First-principles data

With r²SCAN+rVV10 shifted to the HSE06 gap, we obtain for C14H8Br2O2 (P21212) a refractive index along the a axis at 589 nm of 2.00, a refractive index along the b axis at 589 nm of 2.10 and an index of refraction along c at a wavelength of 589 nm of 1.71.

With r²SCAN shifted to the HSE06 gap, we obtain for YHO (R-3m) a no(589 nm) of 2.09 and an index of refraction along c at a wavelength of 589 nm of 2.03.

With r²SCAN+U shifted to the HSE06 gap, we obtain for Rb4CuCo2O7 (P-1) a refractive index at 589 nm in a direction 39° from the a axis of 1.75, an index of refraction at 42° to the b-axis for a wavelength of 589 nm of 1.89 and an index of refraction at 48° to the b-axis for a wavelength of 589 nm of 2.06.

With r²SCAN+rVV10 shifted to the HSE06 gap, we obtain for C2H2N6 (P21/c) a refractive index at 589 nm normal to the bc plane of 1.51, an index of refraction along c at a wavelength of 589 nm of 2.02 and a refractive index along the b axis at 589 nm of 2.20.